First-principles data

| Compound | Symmetry | measured | Method | Result |
|---|---|---|---|---|
| Fe2BaNaF9 | P21/c, #14 | - | r²SCAN+U | computed smallest direct gap 3.92 eV |
| C10H12S4 | P-1, #2 | - | HSE06 | computed smallest direct gap 2.56 eV; bandgap calculated with spin–orbit coupling (SOC) 2.42 eV |
| BiSnK | P63mc, #186 | - | HSE06 | computed smallest direct gap 0.25 eV; bandgap calculated with spin–orbit coupling (SOC) 0.12 eV; computed spin-orbit-corrected direct band-gap energy 0.20 eV |
| CoMgFrF6 | Imma, #74 | - | HSE06 | computed smallest direct gap 4.18 eV; bandgap calculated with spin–orbit coupling (SOC) 4.11 eV |
| K3GeTe3 | C2/c | - | HSE06 | computed smallest direct gap 2.01 eV; bandgap calculated with spin–orbit coupling (SOC) 1.87 eV; computed spin-orbit-corrected direct band-gap energy 1.90 eV |
| V4MnMgO12 | C2, #5 | - | HSE06 | computed smallest direct gap 3.00 eV |
| C20H14S2 | P-1 | - | HSE06 | computed smallest direct gap 3.05 eV; bandgap calculated with spin–orbit coupling (SOC) 3.04 eV |
| Rb3K(O2)4 | I-42m | - | HSE06 | computed smallest direct gap 2.56 eV |
| InCeBa3S6 | R-3c, #167 | - | HSE06 | computed smallest direct gap 3.15 eV |
| SnOF2 | Pca21, #29 | - | HSE06 | computed smallest direct gap 4.15 eV; bandgap calculated with spin–orbit coupling (SOC) 4.15 eV; computed spin-orbit-corrected direct band-gap energy 4.15 eV |
| PdClF2 | P1 | - | HSE06 | computed smallest direct gap 1.64 eV |
| C11H22INO2 | P21, #4 | - | HSE06 | computed smallest direct gap 5.68 eV; bandgap calculated with spin–orbit coupling (SOC) 5.46 eV; computed spin-orbit-corrected direct band-gap energy 5.46 eV |
| Hg2K3SbO6 | C2/m, #12 | - | r²SCAN | computed smallest direct gap 2.19 eV; bandgap calculated with spin–orbit coupling (SOC) 1.83 eV |
| BeZn2O3 | Imm2, #44 | - | HSE06 | computed smallest direct gap 3.58 eV; bandgap calculated with spin–orbit coupling (SOC) 3.58 eV |
| PuTh2Na3N6 | C2/m, #12 | - | HSE06 | computed smallest direct gap 1.82 eV |
| ScFeRbS3 | Cmcm, #63 | - | HSE06 | computed smallest direct gap 1.80 eV |
| C6H12N2S2 | P21/c, #14 | - | HSE06 | computed smallest direct gap 5.25 eV; bandgap calculated with spin–orbit coupling (SOC) 5.18 eV |
| BaK6O4 | P63mc, #186 | - | HSE06 | computed smallest direct gap 3.27 eV; bandgap calculated with spin–orbit coupling (SOC) 3.10 eV |
| RbSi | P-43n | - | HSE06 | computed smallest direct gap 1.92 eV; bandgap calculated with spin–orbit coupling (SOC) 1.92 eV |
| NbSbO4 | Pnna, #52 | NbSbO4 (Pna21): band gap = 3.1 eV (powder) | HSE06 | computed smallest direct gap 3.74 eV; bandgap calculated with spin–orbit coupling (SOC) 3.55 eV; computed spin-orbit-corrected direct band-gap energy 3.73 eV |
| YbNaSe2 | P63/mmc, #194 | - | HSE06 | computed smallest direct gap 1.61 eV |
| HgC4N2H4Br2 | Imma, #74 | - | HSE06 | computed smallest direct gap 3.16 eV; bandgap calculated with spin–orbit coupling (SOC) 2.99 eV; computed spin-orbit-corrected direct band-gap energy 3.13 eV |
| RhCu2Sr3O9 | P-3m1, #164 | - | r²SCAN | computed smallest direct gap 0.42 eV |
| AcLaNa2Se4 | P2/m, #10 | - | r²SCAN+rVV10 | computed smallest direct gap 2.56 eV; bandgap calculated with spin–orbit coupling (SOC) 2.44 eV |